- MgSnO3 (Pnma): DFT (PBEsol) crystallographic density Dx 5.747 g cm⁻³, mean nearest-neighbour distance 2.042 Å, unit-cell parameter a 5.409 Å, length of lattice vector b 7.738 Å, lattice parameter c 5.275 Å, mean Mg-site bond distance (CN = 8) 2.388 Å
- orthorhombic N7Sc4Y3 (#71): r2SCAN meta-GGA crystallographic density Dx 5.042 g cm⁻³, mean nearest-neighbour distance 2.286 Å, unit-cell parameter a 3.294 Å, length of lattice vector b 4.703 Å, lattice parameter c 23.15 Å, mean Y-site bond distance (CN = 6) 2.384 Å
- tetragonal MoO8TiY2 (#82): HSE06 hybrid DFT crystallographic density Dx 5.152 g cm⁻³, mean nearest-neighbour distance 1.891 Å, unit-cell parameter a 5.128 Å, lattice parameter c 11.02 Å, mean Ti-site bond distance (CN = 4) 1.836 Å
- Hf3C2N (I4/mmm): r2SCAN meta-GGA crystallographic density Dx 13.09 g cm⁻³, mean nearest-neighbour distance 2.285 Å, unit-cell parameter a 3.247 Å, lattice parameter c 13.79 Å, mean Hf-site bond distance (CN = 6) 2.297 Å
- rhombohedral BiCl6K2Li (#146): r2SCAN meta-GGA crystallographic density Dx 3.029 g cm⁻³, mean nearest-neighbour distance 2.711 Å, unit-cell parameter a 7.367 Å, lattice parameter c 17.73 Å, mean K-site bond distance (CN = 6) 3.273 Å
- RaCaSe2 (R-3m): HSE06 hybrid DFT crystallographic density Dx 5.404 g cm⁻³, mean nearest-neighbour distance 3.130 Å, unit-cell parameter a 4.502 Å, lattice parameter c 22.27 Å, mean Ca-site bond distance (CN = 6) 3.061 Å
- triclinic As3Be2PPbSn (#1): HSE06 hybrid DFT crystallographic density Dx 5.667 g cm⁻³, mean nearest-neighbour distance 2.314 Å, unit-cell parameter a 5.587 Å, length of lattice vector b 5.588 Å, lattice parameter c 6.866 Å, avg. distance from Sn to its 4 NNs 2.593 Å
- monoclinic Al2AsPSe8 (#5): rVV10 crystallographic density Dx 4.074 g cm⁻³, mean nearest-neighbour distance 2.354 Å, unit-cell parameter a 7.963 Å, length of lattice vector b 10.02 Å, lattice parameter c 8.091 Å, lattice angle β of the conventional cell 91.90 degrees
- monoclinic AlIn3N2PSb (#8): DFT (PBEsol) crystallographic density Dx 5.595 g cm⁻³, mean nearest-neighbour distance 2.192 Å, unit-cell parameter a 14.23 Å, length of lattice vector b 3.877 Å, lattice parameter c 6.725 Å, lattice angle β of the conventional cell 118.0 degrees
- monoclinic BGa2InP4 (#8): r2SCAN meta-GGA crystallographic density Dx 4.210 g cm⁻³, mean nearest-neighbour distance 2.198 Å, unit-cell parameter a 12.58 Å, length of lattice vector b 3.760 Å, lattice parameter c 6.574 Å, lattice angle β of the conventional cell 99.37 degrees
- ZrIrRhNi (Pmmm): r2SCAN meta-GGA crystallographic density Dx 12.67 g cm⁻³, mean nearest-neighbour distance 2.719 Å, unit-cell parameter a 3.780 Å, length of lattice vector b 3.910 Å, lattice parameter c 3.947 Å, mean Zr-site bond distance (CN = 12) 2.743 Å
- tetragonal CuGeTi (#129): r2SCAN meta-GGA crystallographic density Dx 7.049 g cm⁻³, mean nearest-neighbour distance 2.509 Å, unit-cell parameter a 3.632 Å, lattice parameter c 6.575 Å, mean Ti-site bond distance (CN = 9) 2.770 Å
- monoclinic HfS4Sn (#15): r2SCAN+rVV10 crystallographic density Dx 5.120 g cm⁻³, mean nearest-neighbour distance 2.528 Å, unit-cell parameter a 11.90 Å, length of lattice vector b 7.349 Å, lattice parameter c 6.311 Å, lattice angle β of the conventional cell 90.77 degrees
- rhombohedral AuO2Y (#166): HSE06 hybrid DFT crystallographic density Dx 8.019 g cm⁻³, unit-cell parameter a 3.552 Å
- rhombohedral Cs2F6InRb (#148): DFT (PBEsol) crystallographic density Dx 4.606 g cm⁻³, mean nearest-neighbour distance 2.331 Å, unit-cell parameter a 6.740 Å, lattice parameter c 15.95 Å, mean In-site bond distance (CN = 6) 2.090 Å
- orthorhombic AgPd (#59): DFT (PBEsol) crystallographic density Dx 11.45 g cm⁻³, mean nearest-neighbour distance 2.756 Å, unit-cell parameter a 2.806 Å, length of lattice vector b 4.604 Å, lattice parameter c 4.814 Å, mean Pd-site bond distance (CN = 12) 2.799 Å
- LaZr3N4 (Pm-3m): DFT (PBEsol) crystallographic density Dx 7.318 g cm⁻³, mean nearest-neighbour distance 2.369 Å, unit-cell parameter a 4.738 Å, mean La-site bond distance (CN = 6) 2.369 Å
- Cs3LaLu2S6 (Cm): r2SCAN meta-GGA crystallographic density Dx 5.060 g cm⁻³, mean nearest-neighbour distance 2.913 Å, unit-cell parameter a 7.100 Å, length of lattice vector b 12.29 Å, lattice parameter c 8.460 Å, lattice angle β of the conventional cell 106.3 degrees
- orthorhombic Br4Cu2LiRb (#23): HSE06 hybrid DFT crystallographic density Dx 3.572 g cm⁻³, mean nearest-neighbour distance 2.481 Å, unit-cell parameter a 6.793 Å, length of lattice vector b 8.287 Å, lattice parameter c 8.902 Å, mean Rb-site bond distance (CN = 8) 3.636 Å
- CsPbI3 (R-3c): HSE06 hybrid DFT crystallographic density Dx 4.777 g cm⁻³, mean nearest-neighbour distance 3.348 Å, unit-cell parameter a 9.009 Å, lattice parameter c 21.39 Å, mean I-site bond distance (CN = 2) 3.209 Å
- Cd2SeTe (Pmmn): r2SCAN meta-GGA crystallographic density Dx 6.927 g cm⁻³, mean nearest-neighbour distance 2.892 Å, unit-cell parameter a 4.158 Å, length of lattice vector b 6.844 Å, lattice parameter c 7.267 Å, mean Cd-site bond distance (CN = 6) 2.958 Å
- tetragonal Al2GaN2P (#119): r2SCAN meta-GGA crystallographic density Dx 3.719 g cm⁻³, mean nearest-neighbour distance 2.019 Å, unit-cell parameter a 3.387 Å, lattice parameter c 14.22 Å, mean P-site bond distance (CN = 4) 2.268 Å
- KRbSe (F-43m): HSE06 hybrid DFT crystallographic density Dx 2.745 g cm⁻³, mean nearest-neighbour distance 3.420 Å, unit-cell parameter a 7.897 Å, mean K-site bond distance (CN = 4) 3.420 Å
- Cu2NiI4 (I-42m): DFT (PBEsol) crystallographic density Dx 5.858 g cm⁻³, mean nearest-neighbour distance 2.520 Å, unit-cell parameter a 5.835 Å, lattice parameter c 11.55 Å, mean Ni-site bond distance (CN = 4) 2.507 Å
- cubic AgTi (#221): r2SCAN meta-GGA crystallographic density Dx 7.416 g cm⁻³, mean nearest-neighbour distance 2.829 Å, unit-cell parameter a 3.267 Å, mean Ag-site bond distance (CN = 8) 2.829 Å
- cubic AlCuPdZr (#216): r2SCAN meta-GGA crystallographic density Dx 7.567 g cm⁻³, mean nearest-neighbour distance 2.739 Å, unit-cell parameter a 6.324 Å, mean Cu-site bond distance (CN = 8) 2.739 Å
- tetragonal Ga2LaY (#123): r2SCAN meta-GGA crystallographic density Dx 6.176 g cm⁻³, mean nearest-neighbour distance 3.129 Å, unit-cell parameter a 3.668 Å, lattice parameter c 7.339 Å, mean Ga-site bond distance (CN = 13) 3.341 Å
- monoclinic AgAlO8Te2 (#12): r2SCAN meta-GGA crystallographic density Dx 5.174 g cm⁻³, mean nearest-neighbour distance 1.874 Å, unit-cell parameter a 8.287 Å, length of lattice vector b 5.619 Å, lattice parameter c 7.150 Å, lattice angle β of the conventional cell 92.96 degrees
- trigonal NbP2Pd2 (#164): r2SCAN meta-GGA crystallographic density Dx 7.740 g cm⁻³, mean nearest-neighbour distance 2.397 Å, unit-cell parameter a 3.879 Å, lattice parameter c 6.054 Å, mean Nb-site bond distance (CN = 6) 2.658 Å
- monoclinic BeS3TeZn3 (#8): r2SCAN meta-GGA crystallographic density Dx 4.421 g cm⁻³, mean nearest-neighbour distance 2.252 Å, unit-cell parameter a 7.739 Å, length of lattice vector b 7.690 Å, lattice parameter c 6.612 Å, lattice angle β of the conventional cell 125.0 degrees
- Nb8Ga (Fmmm): r2SCAN meta-GGA crystallographic density Dx 8.459 g cm⁻³, mean nearest-neighbour distance 2.815 Å, unit-cell parameter a 4.613 Å, length of lattice vector b 9.844 Å, lattice parameter c 14.06 Å, mean Ga-site bond distance (CN = 14) 3.016 Å
- CaLaN4 (C2): r2SCAN meta-GGA crystallographic density Dx 4.666 g cm⁻³, mean nearest-neighbour distance 1.621 Å, unit-cell parameter a 6.519 Å, length of lattice vector b 4.056 Å, lattice parameter c 6.503 Å, lattice angle β of the conventional cell 103.4 degrees